Computed values

pristine RuAl (110) facet, surface Ru atom (bonded to 6 Al and 4 Ru, and to Mo of the adsorbate; 0.2 Å below the adsorbate-free surface's top heavy atom) beside reacted MoF6 (split into F5Mo (on Al and Ru) and F (on Al and Ru)), coverage 1.00 per nm² / RPBE ΔSCF on r²SCAN+rVV10 geometries (remark: its lab check passed, but had no case like this; other products may be lower) / XPS chemical shift of Ru 3d5/2 from the substrate component: 0.79 eV